Calculated properties

r2SCAN run on Cu solute at the Σ9 (114)[11̄0] STGB in bcc Mo, substitutional solute on the Mo site, 4.75 atoms nm⁻² finished: minimum Cu-Mo distance = 2.49 Å, q_Bader(Cu solute) = -0.63 e, increase in normal expansion over the pure, solute-free grain boundary = -0.29 Å